Simulation summary

r2SCAN+rVV10 gives LiInPo2 (I-42d) a B0 of 25 GPa.

r²SCAN gives Ta3W (P4/mmm, tetragonal) a B0 of 224 GPa.

r2SCAN+rVV10 gives AlGeSe (P2/m, monoclinic) a B0 of 37 GPa.

r²SCAN gives Hf2Ti6MnB18 (R-3m, rhombohedral) a B0 of 246 GPa.